Simulation summary

With r2SCAN+rVV10, we obtain for H-terminated Si(111) (one H per top Si atom) with 0.9 HF per nm² adsorbed (1.15 nm^2 surface supercell) (remark: a rebuilt layer, which a real surface needn't reach; from a provisional projection) a mean F-Si ICOHP (added F bonded to 1 Si) of -7.83 eV and a mean F-Si bond order ICOBI (added F bonded to 1 Si) of 0.63.